## GeSi2 in Cm, neutral Si vacancy (site 3 of 8), 24-atom cell
PBEsol results
average nearest-neighbor outward relaxation at the defect site: -0.178 angstrom
largest displacement of a host atom: 0.366 angstrom

## BaSnGe2 in Cmcm
PET-MAD-S 1.6 (machine-learned potential) results
E_f: -0.4 eV/atom

## δ-TiH2 in Fm-3m, (110) surface, 4.6 Å film
PBEsol results
γ_surf: 1.9 J m-2

## (11-20)-oriented alpha-NiS surface in P63/mmc, 5.1 Å film
r²SCAN results
remark: doubtful: it includes the strain energy of another functional's geometry
γ_surf: 0.6 J m-2

## Al2S3 in R-3c
r²SCAN results
E_f: -1.2 eV/atom
expt.: Al2S3 (P61): formation enthalpy = -172.9 kcal/mol (298 K, combustion microbomb calorimetry)

## Ta3WMo2 in Amm2
EAM (force field) results
shear modulus (VRH average): 95.24 GPa
Young's modulus E in the Hill approximation: 251.7 GPa
maximum zone-centre vibrational frequency of the computational cell: 226.3 1/cm
W2Mo–Ta2Mo mixing energy (Fmmm endmembers as reference): -5.219 meV atom⁻¹
ν_VRH: 0.321
longitudinal wave speed cL in a polycrystal: 4.878 km s⁻¹

## CoFe in R-3m
PBE results
lattice parameter along the a axis: 2.538 angstrom
lattice parameter c: 12.26 angstrom

## In, (001) film, about 13 Å thick, with Ti for the outermost In
PBE results
E_vac − EF: 3.5 eV

## SiGe in R-3m, tin replacing germanium (Sn(Ge)) (next to 4 Ge), 1 in 16
r²SCAN results
calculated largest Eg near the Fermi energy: 0.433 eV
calculated ε(lowest unoccupied) − ε(highest occupied): 0.433 eV
expt.: Si0.5Ge0.5 (alloy, amorphous): optical gap = 1.45 eV (film, hydrogenated a-Si,Ge:H, about 50 at.% Ge, glow discharge, Tauc plot)

## (11-20)-oriented CdZn4Se5 surface in R3m, 6.1 Å film
SCAN results
electron affinity: 3.7 eV

## Al3BP4 in Cm, (010) surface, 3.7 Å film
PBE0@PBE results
calculated VBM–CBM gap: 3.3 eV

## FePdSn4 in I422
SevenNet-0 (machine-learned potential) results
cell volume per atom: 21 Å³ per atom

## (1 1 0)-oriented Cs2BrI surface in P4/mmm, 6.2 Å film
PBEsol results
ionisation energy: 5.2 eV

## Hf8C5 in R-3m, oxygen replacing carbon (O(C)) (site 3 of 3), 1 in 10
PBEsol results
substitution energy: -3.8 eV

## Li2GaPTe, (110) film, about 10 Å thick (on the ordered crystal's own axes), with Ag for the outermost Li
revPBE results
E_vac − EF: 4.6 eV

## Hf2CSn MAX phase, oxygen replacing carbon (O(C)), 1 in 8
MACE-MPA-0 (machine-learned potential) results
substitution energy: -2.3 eV

## CaAlAs in P3m1, neutral missing arsenic atom (v(As)), 27-atom cell
LAK results
density of states within about 0.4 eV of the Fermi energy: 0.183 states/eV per atom

## CrB-type ThIr, zinc replacing iridium (Zn(Ir)), 1 in 12
PET-OMat-S (machine-learned potential) results
substitution energy: 1.4 eV

## Cd4Mg2Zn2Se3Te5 in Pm
PBEsol results
E_f: -0.6 eV/atom

## SiC4 in R3m
HSE06@PBE results
calculated largest Eg near the Fermi energy: 1.684 eV
calculated ε(lowest unoccupied) − ε(highest occupied): 1.684 eV

## fluorite-type LuH2 in Fm-3m, neutral H interstitial, 24-atom cell, H-rich
r²SCAN+rVV10 results
remark: doubtful: it includes the strain energy of another functional's geometry
formation enthalpy: -0.3 eV

## MoReSe4 in C2/m, sheet, 2 layers
PBE+D3(BJ) results
average nearest-neighbor distance: 2.514 angstrom
out-of-plane distance between the outermost atoms: 9.974 angstrom
average spacing between neighboring layers: 6.403 angstrom

## (11-20)-oriented Zn3SSeTe surface in P3m1, 8.2 Å film
HSE06 results
calculated VBM–CBM gap: 2.7 eV

## Lu2AlGaO6 in R3
r²SCAN results
hole effective mass mh* harmonically averaged over directions: 2.241 m₀
shear modulus (VRH average): 89.74 GPa
Young's modulus E in the Hill approximation: 227.8 GPa
maximum zone-centre vibrational frequency of the computational cell: 716.6 1/cm
LuAlO3–LuGaO3 mixing energy (R3c endmembers as reference): 8.417 meV atom⁻¹
ν_VRH: 0.269